With HISS, we obtain for the C_Si–H complex near the interface between SiO2 and the polar faces of 4H-SiC (6.4 Å deep in 4H-SiC, interface 2, C-face (000-1) 4H-SiC/SiO2) (remark: one site in one model; the passivant doesn't stay bonded at the defect; the same calculation in HSE06 missed its lab check) a position of the +1/0 charge transition level relative to the valence-band maximum of 4H-SiC of 1.71 eV and a position of the 0/-1 charge transition level relative to the valence-band maximum of 4H-SiC of 3.05 eV.